Simulation summary

Formula & observed & Theory & Theoretical bandgap energy [eV] \\
\hline
beta-tin selenide & SnSe (orthorhombic distorted rock salt): band gap = 0.9 eV (300 K, indirect) & HSE06 with spin-orbit coupling & 0.5 \\